Q: What does one-shot HSE06 on r²SCAN+rVV10 orbitals and geometries give for a free-standing (101) slab of tetragonal (P42/nmc) ZrO₂ with 5 cation layers (1 adsorbed HF per face per 45 Å² surface unit cell, indices based on a 3.6 × 3.6 × 5.2 Å unit cell) (remark: not checked against measurements)?
A: The surface energy (mean of both faces, relative to the crystal and free HF at 0 K) is 0.39 J/m², the energy relative to the bulk monoclinic (P21/c) phase and free HF at 0 K is 208.2 meV per cation, the energy of the crystal that it was cut from relative to the bulk monoclinic (P21/c) phase is 96.6 meV per cation and the energy change from the bare film (per HF taken up, negative if favorable) is -2.176 eV.

Task: estimate the one-shot HSE06 on r²SCAN+rVV10 orbitals and geometries result for a freestanding Hf₀.₅Zr₀.₅O₂ membrane with (110) faces and 8 cation layers, derived from the polar oIII polymorph (Pca2_1) ([001] polar axis, layer-by-layer Hf/Zr ordering, biaxial strain ε = +1.5%, adsorbate-free) (remark: not checked against measurements).
Answer: surface energy (mean of both faces, relative to the equally strained crystal) 1.52 J/m², energy relative to the bulk monoclinic (P21/c) phase without strain 535.8 meV per cation and energy of the equally strained crystal that it was cut from relative to the bulk monoclinic (P21/c) phase without strain 86.3 meV per cation

Q: What does r²SCAN on r²SCAN+rVV10 geometries give for a free-standing (100) slab of tetragonal (P42/nmc) HfO₂ with 16 cation layers (clean slab, indexed to a 3.6 × 3.6 × 5.2 Å bulk cell) (remark: not checked against measurements)?
A: The surface energy (mean of both faces) is 1.44 J/m², the energy relative to the bulk monoclinic (P21/c) phase is 353.4 meV per cation, the energy of the crystal that it was cut from relative to the bulk monoclinic (P21/c) phase is 147.5 meV per cation and the magnitude of the difference between its faces' vacuum levels is 0.00 eV.